Simulation summary

At the scalar-relativistic r²SCAN level, an isolated neutral Fe–Re atom pair (lowest-energy electronic state found) shows a highest occupied orbital energy (0.3 Å apart) of -5.59 eV, a highest occupied orbital energy (0.35 Å apart) of -7.28 eV, a highest occupied orbital energy (0.4 Å apart) of -4.89 eV, a highest occupied orbital energy (0.45 Å apart) of -4.56 eV, a highest occupied orbital energy (0.5 Å apart) of -4.18 eV and a highest occupied orbital energy (0.6 Å apart) of -3.73 eV.

According to HSE06 on r²SCAN geometries, an O atom (neighbours Ga at 1.80 Å (which has 4 O), Ga at 1.94 Å (5 O), Ga at 1.97 Å (3 O); 2.9 Å from the defect) at an O vacancy holding one H (charge 0; as H on metal; the missing O was bonded to 2 Ga and 2 Zn; nearest metals Ga at 1.9 Å, Zn at 2.1 Å, Ga at 2.1 Å, Zn at 3.2 Å and Ga at 3.2 Å) in a-GaZnO (Ga:Zn = 2:1) (remark: not checked against measurements; a learned potential made the glass; this form is never the stable one in HSE06) has an isotropic ¹⁷O hyperfine coupling of -32.7 MHz, a principal ¹⁷O hyperfine value (smallest in size) of -22.9 MHz, a principal ¹⁷O hyperfine value (middle in size) of -23.1 MHz and a principal ¹⁷O hyperfine value (largest in size) of -52.2 MHz.

According to r²SCAN with HSE06 band edges, an interstitial W atom in boron nitride (#216) (remark: a lower state may be missing; a charge may not be stable) has a lowest stable charge of -2 e.

According to r2SCAN, a Zn atom (bonded to 4 O; to 5 O without the defect; 2.29 Å from the defect) at an O vacancy holding two H (charge 0; as two H on metals; the missing O was bonded to 2 In and 2 Zn; nearest metals In at 2.1 Å, Zn at 2.2 Å, Zn at 2.3 Å, In at 2.3 Å and Zn at 3.3 Å) in amorphous In-Zn oxide (In:Zn = 2:1) (remark: not checked against measurements; a learned potential made the glass; with the core hole its sign may differ) has an initial-state Zn 1s binding-energy shift (relative to its element's mean in the defect-free film) of -0.08 eV and an initial-state Zn 1s binding-energy shift (relative to the same atom without the defect) of 0.39 eV.

According to PBEsol, Sc on Al's site paired with one Al vacancy in Al2Sc (Fd-3m) (remark: the same calculation in r2SCAN missed its lab check on diffusion in compounds) has a migration barrier of 0.97 eV and an activation energy of diffusion, formation plus migration (stoichiometric crystal at 300 °C) of 3.43 eV.

At the CCSD(T)//ωB97X-D3(BJ) level, the gas-phase dissociative electron attachment e⁻ + i-C4H10 → iBu + H⁻ (parent molecule: isobutane) (remark: not checked against measurements) shows a thermochemical threshold energy at 0 K of 3.60 eV.

According to r²SCAN-D4//ωB97X-D3(BJ), gaseous WH5 (name: tungsten pentahydride) (remark: not checked against measurements) has a vertical ionization energy of 8.79 eV, an adiabatic ionization energy (the cation is rearranged) of 8.57 eV, a vertical electron affinity of 0.94 eV, an adiabatic electron affinity of 1.30 eV and an anion vertical detachment energy of 2.71 eV.

According to scalar-relativistic r²SCAN, an isolated pair of neutral Na and Cu atoms (lowest electronic state found, relative to the separate atoms) (remark: not checked against measurements) has an interaction energy (0.15 Å apart) of 10723.9 eV, an interaction energy (0.2 Å apart) of 6121.9 eV, an interaction energy (0.25 Å apart) of 3894.9 eV, an interaction energy (0.3 Å apart) of 2577.5 eV, an interaction energy (0.35 Å apart) of 1730.5 eV and an interaction energy (0.4 Å apart) of 1197.3 eV.

At the ωB97M-V//r²SCAN+rVV10 level, the reaction O-H* + RuO4 → O-RuO3(OH)* on amorphous TiO2 with 4.1 OH per 100 Å² of surface (1.46 nm² supercell) (remark: r2SCAN+rVV10 missed its lab check on barriers; one patch of a glass that a learned potential made) shows an activation barrier (from the adsorbed state) of 1.61 eV and a transition-state energy (relative to the separated reactants) of 1.02 eV.

According to PBEsol, the polar Pca2₁ phase of HfO2 with 6.25 cat.% Si ((111) layer strained biaxially by -1%, random alloy modelled by a single Hf30Si2O64 SQS, no domain walls, long axis as 1 and polarization direction as 3, fluorite taken as the nonpolar reference) (remark: not checked against measurements) has an elastic constant C11 of 324 GPa, an elastic constant C22 of 387 GPa, an elastic constant C33 of 390 GPa, an elastic constant C23 of 144 GPa, an elastic constant C13 of 113 GPa and an elastic constant C12 of 141 GPa.

At the RPBE-D3//r²SCAN+rVV10 level, HCN/α-cristobalite SiO2(101), single-silanol density 4.9 nm⁻² (not dissociated, surface concentration 0.61E14 cm-2) (remark: the same calculation in r2SCAN+rVV10 missed its lab check) shows an adsorption energy (negative if bound) of -0.51 eV.

According to r²SCAN ΔSCF on r²SCAN+rVV10 geometries, a C atom (in CH3Al; bonded to 3 H and Al) of the adsorbed product of the step AlMe2* → AlMe* + Me* (earlier: AlMe3 monomer dissociates at its bond to Me) on clean Mo(110) (adsorbate coverage of 0.89 per nm²) (remark: not checked against measurements; the product may have lower forms) has an initial-state part of the C 1s shift (relative to C bonded to 3 H and Al in gaseous AlMe3, after adding the adsorbate-free surface's work function) of 0.83 eV.

At the r2SCAN level, an O atom (bonded to 1 In, 1 Ga and 1 Zn; 3.87 Å from the defect) at an O vacancy (charge 0; the missing O was bonded to 2 In, 1 Ga and 1 Zn; nearest metals In at 1.8 Å, Zn at 1.9 Å, Ga at 2.2 Å, In at 2.7 Å and Zn at 3.2 Å) in amorphous InGaZnO4 (remark: such values missed their lab check; a learned potential made the glass) shows a quadrupole coupling C_Q of ¹⁷O of 5.48 MHz and a field-gradient asymmetry η of 0.64.

At the rev-vdW-DF2 level, acetylacetonate dissociation into CH3C(O)CHC(CH2)O and H on the Ni/Si-terminated (111) surface of NiSi (acac: acetylacetonate) (remark: not checked against measurements) shows a reaction energy (each species adsorbed separately) of -0.23 eV.

According to harmonic transition-state theory on optB88-vdW//rev-vdW-DF2, the reaction WOF4* + BH2* → WOF3* + BH2F* on W(110) (remark: the same calculation in rev-vdW-DF2 missed its lab check on barriers) has a log10 of the forward rate constant in s⁻¹ (200 °C, per site at unit coverages) of 4.2, a log10 of the forward rate constant in s⁻¹ (300 °C, per site at unit coverages) of 5.7, a log10 of the forward rate constant in s⁻¹ (400 °C, per site at unit coverages) of 6.7 and a log10 of the backward rate constant in s⁻¹ (300 °C, per site at unit coverages) of 1.4.

At the RPBE//rev-vdW-DF2 level, the reaction CH2NH* → CH2* + NH* on Al/Co-terminated CoAl(110) shows an activation barrier from the adsorbed reactant of 1.16 eV and an energy of the transition state relative to the gas-phase reactant of 0.05 eV.